According to optB88-vdW//rev-vdW-DF2, the dissociation step *Ti(NH)F → *TiF + *NH on the (100) facet of TiN terminated by both N and Ti (remark: this method puts whole depositions too far uphill) has a surface reaction energy ΔE, each adsorbate in its own cell of 2.37 eV. According to r2SCAN+rVV10//rev-vdW-DF2, the reaction cyclo[CH(O)CHCHCHCHCH]* + O* → cyclo[CCHCH(O)CHCHCH]* + OH* on Ru(0001) (remark: not checked against measurements) has a surface reaction energy ΔE, each adsorbate in its own cell of 1.09 eV. According to HSE06-D3(BJ)//r2SCAN+rVV10 with a ωB97M-V cluster correction, the etch step (*Si)SiF3 + *Si-F → *Si-*Si + SiF4(g) (SiF4 leaving, with a neighbour's F; once the site has reacted with 2 F2) on Si(110) with a monolayer of F (one on each outermost Si atom) (cell area 1.25 nm²) (remark: not checked against measurements; may include the relief of strain in an etched pit) has a reaction energy (to the adsorbed products, before desorption) of -1.05 eV. According to RPBE//r2SCAN+rVV10, the reaction N2(g) → N2* (addition to dangling bonds; one N atom bonds to each site) at an atom of a step's edge and the lower terrace's nearest (bare C and bare Si) on stepped 4H-SiC(0001) surface with bilayer steps, H-terminated except at the reaction site (2.62 nm² supercell) (remark: not checked against measurements) has an overall reaction energy, from the separated reactants to the product of 0.07 eV. According to rev-vdW-DF2, CH* + O* → OH* + C* on the Co(0001) surface (remark: not checked against measurements) has a surface reaction energy ΔE, each adsorbate in its own cell of 0.59 eV. At the optB88-vdW//r2SCAN+rVV10 level, the reaction O-H* + SiMe2(nBu)(NMe2) → O-SiMe2(nBu)* + HNMe2 (SiMe2(nBu)(NMe2) = butyl(dimethylamino)dimethylsilane) on amorphous SiO2 with 4.1 OH/nm² (surface cell area 1.45 nm²) (remark: not checked against measurements; one patch of a glass that a learned potential made; the slab has a lower form) shows an E(separated products) − E(separated reactants) of -1.33 eV. At the ωB97M-V//r2SCAN+rVV10 level, the etch step *ZrF2 + HF(g) → *ZrF2-F + H (on 1 O) (HF splitting its H-F bond) on fluorinated monoclinic ZrO2(001), with 7.5 bridging F per nm² (1.07 nm² supercell) (remark: not checked against measurements) shows a reaction energy ΔEr from the isolated reactants to the product of -1.53 eV. At the r2SCAN+rVV10 level, the reaction Ru(dmbd)(CO)3 → C9H9O3Ru* + H* (by C-H scission, on the surface's metal atoms; Ru(dmbd)(CO)3 = tricarbonyl(2,3-dimethylbutadiene)ruthenium) on (2×1) oxygen-covered Mo(110) surface (½ ML in threefold sites) (surface cell area 1.12 nm²) (remark: not checked against measurements) shows an energy of the adsorbed products relative to the separated reactants of -0.96 eV. According to RPBE//rev-vdW-DF2, the dissociation of Al(N(CH3)2)Cl* into AlCl* and N(CH3)2* on Al/Ni-terminated NiAl(110) (remark: this method puts whole depositions too far uphill) has a surface reaction energy ΔE, each adsorbate in its own cell of 0.88 eV. According to r2SCAN+rVV10//rev-vdW-DF2, the dissociation of adsorbed Al(CH3)2ClI into adsorbed Al(CH3)ClI and CH3 on the Al-terminated Al3Ti(110) surface (remark: this method puts whole depositions too far uphill) has a surface reaction energy ΔE, each adsorbate in its own cell of -0.36 eV. According to optB88-vdW//rev-vdW-DF2, the reaction NiCl2* + Si* → NiCl* + SiCl* on Si-terminated NiSi2(111) (remark: this method puts whole depositions too far uphill) has a surface reaction energy ΔE, each adsorbate in its own cell of -0.22 eV. At the rev-vdW-DF2 level, the dissociation step *Sc(C2H5)I2 → *ScI2 + *C2H5 on the (111) facet of Al3Sc terminated by both Al and Sc (remark: this method puts whole depositions too far uphill) shows a surface reaction energy ΔE, each adsorbate in its own cell of 0.18 eV. According to rev-vdW-DF2//r2SCAN+rVV10, the reaction OH* + SiMe3(NHSiMe3) → hmds* + H2O (SiMe3(NHSiMe3) = hexamethyldisilazane) on amorphous HfO2 with 6.7 OH/nm² (surface cell area 1.19 nm²) (remark: not checked against measurements; one patch of a glass that a learned potential made) has an energy of the adsorbed products relative to the separated reactants of -0.08 eV, an E(separated products) − E(separated reactants) of 0.85 eV, a reaction energy from the separated reactants to the separated products, with the surface annealed of 0.57 eV and a by-product desorption energy of 0.93 eV. At the rev-vdW-DF2 level, the surface reaction Al(CH3CH(CH2)CH3)F2(ads) → Al(CH3CH(CH2)CH3)F(ads) + F(ads) on aluminum-terminated Al3Ta(110) (remark: this method puts whole depositions too far uphill) shows a surface reaction energy ΔE, each adsorbate in its own cell of 0.73 eV. According to rev-vdW-DF2, CH3C(O)CHCC* → CH2C(O)CHCC* + H* on the Si-terminated CoSi2(111) surface (remark: not checked against measurements; the surface itself rearranges) has a surface reaction energy ΔE, each adsorbate in its own cell of 0.55 eV. According to RPBE//rev-vdW-DF2, N(CH3)2* → CH3NCH2* + H* on the Si-terminated NbSi2(10-12) surface (remark: not checked against measurements) has a surface reaction energy ΔE, each adsorbate in its own cell of 0.38 eV.